Calculations on the cubic SnS$_2$(001) surface (space group No. 227) (7.8 Å film) with PBEsol yield a mean distance to the nearest neighbour of 2.513 Å, a distance between the film's outermost nuclei of 5.643 Å and a shortest distance between two atoms of 2.463 Å.
With MACE-MPA-0 (machine-learned potential), we obtain for orthorhombic RhIrO$_4$ (space group No. 65) an energy of formation of -1.0 eV/atom.
Calculations on the (001) surface of V3Si4As2 (space group C222) (6.4 Å film) with PBEsol yield a density of states within about 0.2 eV of the Fermi level of 0.858 states/eV per atom.
With PBE, we obtain for the (110) surface of zinc-blende InSb (space group F-43m) (9.2 Å film) an ionization energy of 4.5 eV. Experimentally, it has an ionisation energy of 4.77 eV (single crystal, (110) face, 300 K, p-type, 5e14 cm-3, photoelectric emission).